* β-PtO₂, aluminum dopant on a platinum site, 1 in 8: r2SCAN+rVV10 (remark: doubtful) total spin magnetic moment of the cell 0.214 μB, largest atomic spin magnetic moment 0.016 μB
* scheelite-type SrMoO₄, erbium dopant on a molybdenum site, 1 in 4: DFT (PBEsol) total spin magnetic moment of the cell 6 μB, largest atomic spin magnetic moment 3.146 μB
* ordered Ba₂.₅Sr₂.₅Mg (#12), sodium dopant on a strontium site (13-fold site), 1 in 15: DFT (r2SCAN) energy of substitution 0.22 eV
* Mg₂NiSi (#194), (112̄0) surface plane, 6.1 Å film: MS-PBEl (remark: doubtful: it includes the strain energy of another functional's geometry) specific surface energy 1.11 J/m^2
* ilmenite-type ZnSiO3 (R-3), Co substituting for Si, 1 in 14: HSEsol (remark: doubtful: the result may owe much to the strain of another method's geometry) calculated maximum gap around the Fermi energy 2.649 eV, calculated gap between the highest occupied and lowest unoccupied levels 2.649 eV, total spin magnetic moment of the cell 1 μB, largest atomic spin magnetic moment 1.219 μB
* Lu₂Si₂O₇ (#12), manganese dopant on a lutetium site, 1 in 6: r2SCAN+rVV10 total spin magnetic moment of the cell 4 μB, largest atomic spin magnetic moment 3.535 μB
* fluorite-type PtSn₂ (#225), (311) surface plane, 5.8 Å film: DFT (r2SCAN) electronic DOS in a window of about ±0.2 eV centered on the Fermi energy 0.421 states/eV per atom
* TaPd (#129), (100) surface plane, 6.6 Å film: WC (remark: doubtful: it includes the strain energy of another functional's geometry) specific surface energy 2.88 J/m^2
* MoAl (Fd-3m): DFT (PBEsol) electronic DOS in a window of about ±0.2 eV centered on the Fermi energy 0.279 states/eV per atom
* Ti₃In (#225), neutral nitrogen in an interstitial position, 32-atom cell: DFT (r2SCAN) maximum host-atom displacement 0.457 Å
* Hf6CuGa2 (P-62m), Ge substituting for Ga, 1 in 6: DFT (r2SCAN) a-axis lattice constant 7.687 Å, unit-cell parameter c 3.401 Å, mean distance between the dopant and its 9 nearest neighbours 2.869 Å, per-atom volume change ΔV/V0 -0.211 %
* Mg₂ZnSSe₂ (#36), (100) surface plane, 18.5 Å film: rev-vdW-DF2 ionisation energy 6.18 eV
* MgCdZnSe₃ (#156), iodine dopant on a selenium site (next to 1 Cd and 3 Mg), 1 in 12: r2SCAN+D3(BJ) energy of substitution 1.92 eV
* Li₃AcBi₂ (#164), (112̄0) surface plane, 4.8 Å film: DFT (r2SCAN) specific surface energy 0.58 J/m^2
* NiHfP2 (P4/nmm): MS1 electronic DOS in a window of about ±0.4 eV centered on the Fermi energy 0.457 states/eV per atom
* CoNi₂, slab model of the (001) surface, about 12 Å thick ({111} on the underlying cubic axes), with Fe for the outermost Ni: DFT (PBEsol) mean nearest-neighbour distance 2.426 Å, thickness excluding van der Waals radii 10.06 Å, substituent–host NN distance in the slab 2.443 Å
* Fe₂CoGaC (#10), mercury dopant on a gallium site, 1 in 6: r2SCAN+rVV10 electronic DOS in a window of about ±0.4 eV centered on the Fermi energy 0.604 states/eV per atom, spin polarisation in the vicinity of the Fermi level -43.29 %, total spin magnetic moment of the cell 31.93 μB, largest atomic spin magnetic moment 2.258 μB
* Pd₈BiP₃ (#8): DFT (PBEsol) volume 15.6 Å³ per atom
* BaY₃Ru (#51), (001) surface plane, 13.3 Å film: DFT (r2SCAN) specific surface energy 0.59 J/m^2
* Cr₈N (#136), neutral vacant nitrogen site, 36-atom cell: DFT (PBEsol) (remark: doubtful) spin polarisation in the vicinity of the Fermi level -0.56 %, total spin magnetic moment of the cell 1.459 μB, largest atomic spin magnetic moment 0.789 μB
* BaMnPF (#129): DFT (PBEsol) net magnetization 0.33 μ_B/atom
* ordered Cd₀.₅Zn₀.₅GeAs₂ (#82), gallium dopant on a germanium site (site 2 of 2), 1 in 8: DFT (LDA) (remark: doubtful: it includes the strain energy of another functional's geometry) energy of substitution -0.19 eV
* kesterite Cu₂ZnGeTe₄, cadmium dopant on a zinc site, 1 in 4: hybrid DFT (HSE06) energy of substitution 0.20 eV
* rutile MoO₂, (101) surface plane, 7.8 Å film: PBEsol+DMFT largest persistent d-electron local moment in the paramagnet 0.636 μB, highest instantaneous on-site magnetic moment of the d electrons 1.751 μB, quasiparticle mass renormalisation 1.664